Computed values

Formula	Symmetry	Case	Method	WGP extinction ratio at 193 nm [dB]	Wire grid polarizer transmission (193 nm) [%]
trigonal Mg2N2Sr	P-3m1	-	Meep, on r2SCAN with the gap of HSE06	40.9	26
orthorhombic BrCl3O2Pd4	Imm2	-	Meep, on r2SCAN with the gap of HSE06	44.5	28
trigonal MgN2SrZn	P-3m1	-	Meep, on r2SCAN with the gap of HSE06	52.6	27
Sc2Hf2C2NCl2	P-3m1	gap: HSE06, wavelength: 193, period: 100, width: 30, height: 150	Meep, on r2SCAN	34.8	26